{"compound": "SiOCH, modeled as methylated amorphous SiO2 with 2.8 Si-CH3 and 1.4 OH per nm²", "system": "reaction O-H* + Hf(NMe2)4 → O-Hf(NMe2)3* + HNMe2 (Hf(NMe2)4 = tetrakis(dimethylamido)hafnium) at a full inhibitor layer of (dimethylamino)trimethylsilane (bound by SiMe3(NMe2) + H* → SiC3H9* + C2H7N; 0.7 per nm²), 1.45 nm² cell", "method": "r²SCAN+rVV10", "remark": "not checked against measurements; one patch of a glass that a learned potential made; the slab may have a lower form; the top may be a constrained point on the way into the layer", "transition-state level, with the zero of energy at the separated reactants [eV]": -0.28}
{"compound": "amorphous Si3N4 with surface densities of 4.3 NH2 and 4.3 NH per nm²", "system": "reaction Mo(CO)6 → MoC6O6(NH2)* (in which the surface's Si-N bond parts, with what it took from the surface in brackets) at a full inhibitor layer of 2,2,6,6-tetramethyl-3,5-heptanedione (enol) (bound by Hthd + NH2* → C11H19O2* + NH3; 1.7 per nm²), less one molecule per cell,, 1.16 nm² cell", "method": "HSE06-D3(BJ)//r²SCAN+rVV10", "remark": "not checked against measurements; its edge-sharing tetrahedra may be unusually reactive; one patch of a glass that a learned potential made; the reference layer relaxed to a lower form; the slab has a lower form", "transition-state level, with the zero of energy at the separated reactants [eV]": 0.86, "activation barrier from the adsorbed state [eV]": 1.61, "ETS(inhibited) − ETS(uninhibited), each at its best site [eV]": -0.02, "ΔEr for forming the adsorbed products from the non-interacting reactants [eV]": -0.62}
{"compound": "clean ruthenium (0001) surface", "system": "reaction Ru(PhEt)(Et-chd) → Ru(PhEt)* + Et-chd* (Ru(PhEt)(Et-chd) = (1-ethyl-1,4-cyclohexadiene)(ethylbenzene)ruthenium) at a full inhibitor layer of bis(dimethylamino)dimethylsilane (bound by SiMe2(NMe2)2 → SiC6H17N2* + ½ H2; 1.9 per nm²), 1.57 nm² cell", "method": "rev-vdW-DF2//r²SCAN+rVV10", "remark": "not checked against measurements; a higher saddle may lie on the way; from a constrained structure, not a true saddle; the inhibitors move aside, over an unknown barrier", "transition-state level, with the zero of energy at the separated reactants [eV]": 2.81, "activation barrier from the adsorbed state [eV]": 3.50, "ETS(inhibited) − ETS(uninhibited), each at its best site [eV]": 4.48}